First-principles data

| Compound | Symmetry | System | Theory | Remark | Surface energy [J/m²] |
|---|---|---|---|---|---|
| monoclinic BaSeS3 | P2_1/m | (100) surface plane, 16.3 Å thick | DFT-PBEsol | - | 0.32 |
| L21 Co2ZrGa | - | (110) surface plane, 4.2 Å thick | CHGNet 0.3.0 (machine-learned potential) | - | 1.12 |
| orthorhombic MgZn2Se3 | Imm2 | (010) surface plane, 18.3 Å thick | DFT-r2SCAN | - | 0.42 |
| ilmenite-type lithium metaniobate | - | (0001) surface plane, 14.2 Å thick | DFT-PBEsol | - | 0.28 |
| tetragonal MnCo2Pd | P4mm | (110) surface plane, 7.8 Å thick | MACE-MPA-0 (machine-learned potential) | - | 1.82 |
| C11b TaNi2 | - | (001) surface plane, 11.7 Å thick | DFT-PBEsol | - | 2.74 |
| trigonal zinc silicon nitride (ZnSiN2) | P3m1 | (11-20) surface plane, 4.6 Å thick | DFT-PBE | - | 1.23 |
| Sc2TiSiO7 | Cm | (010) surface, 8.7 Å film | DFT-PBE | doubtful: it includes the strain energy of another functional's geometry | 1.18 |
| rhombohedral Na2TaNbO6 | R-3 | (11-20) surface plane, 5.5 Å thick | DFT-PBEsol | - | 0.85 |
| wurtzite AlAs | P63mc | (10-10) surface, 17.4 Å film | DFT-PBEsol | - | 0.71 |
| LiNbO3-type lithium metatantalate | - | (11-20) surface plane, 10.3 Å thick | r2SCAN+D3(BJ) | - | 1.65 |
| HfZrC2 | R-3m | (11-20) surface, 8.2 Å film | PET-OMat-S (machine-learned potential) | - | 3.21 |
| L10 NiFe | - | (110) surface plane, 7.0 Å thick | DFT-PBE | doubtful: it includes the strain energy of another functional's geometry | 2.59 |
| orthorhombic TaTiO4 | Cmmm | (010) surface plane, 13.6 Å thick | SevenNet-l3i5 (machine-learned potential) | - | 0.52 |
| rhombohedral Al2CS | R3m | (11-20) surface plane, 5.2 Å thick | DFT-r2SCAN | doubtful: it includes the strain energy of another functional's geometry | 1.46 |
| monoclinic Ge2SiN4 | P2_1/m | (010) surface plane, 6.0 Å thick | PET-MAD-S 1.6 (machine-learned potential) | - | 2.41 |
| trigonal Al4PBi2Sb | P3m1 | (11-20) surface plane, 10.8 Å thick | PET-OMAD-S (machine-learned potential) | - | 0.38 |
| Sc2Pb | P63/mmc | (10-10) surface, 4.4 Å film | DFT-PBE | - | 1.03 |
| CoNiCu | Imm2 | (100) surface, 6.2 Å film | PET-OMat-S (machine-learned potential) | - | 2.19 |
| triclinic Fe2SbAsS2 | P-1 | (010) surface plane, 16.1 Å thick | WC | doubtful: it includes the strain energy of another functional's geometry | 1.39 |
| tetragonal TiAu3 | I4/mmm | (100) surface plane, 8.5 Å thick | DFT-PBEsol | doubtful: it includes the strain energy of another functional's geometry | 1.71 |
| monoclinic MgCdZnO3 | Cm | (010) surface plane, 10.0 Å thick | r2SCAN+D3(BJ) | doubtful: it includes the strain energy of another functional's geometry | 1.32 |
| tetragonal ordered Ta0.5Nb0.5C | P4/mmm | (110) surface plane, 6.6 Å thick | DFT (LDA) | - | 1.92 |
| FeB-type TiSi | Pnma | (100) surface, 6.5 Å film | PW91 | doubtful: it includes the strain energy of another functional's geometry | 2.43 |